First-principles data

We ran optB88-vdW on Ge2Ru2Sc (I4/mmm) and found that its density of electronic states g(E) within roughly 0.4 eV on either side of the Fermi level is 0.563 states/eV per atom.
When CuMg2Sc3 (P4/mmm) is calculated with HSE12, the density of electronic states g(E) within roughly 0.4 eV on either side of the Fermi level is 0.467 states/eV per atom.
When hafnium replacing calcium in CaScSe2 (P4/mmm) (site fraction 1/8) is calculated with LDA, the density of electronic states g(E) within roughly 0.4 eV on either side of the Fermi level is 0.437 states/eV per atom.
We ran r²SCAN on the neutral tungsten vacancy (10-fold site) in NbS3Te3W2 (Cm) (supercell size: 27 atoms) and found that its density of electronic states g(E) within roughly 0.4 eV on either side of the Fermi level is 0.404 states/eV per atom.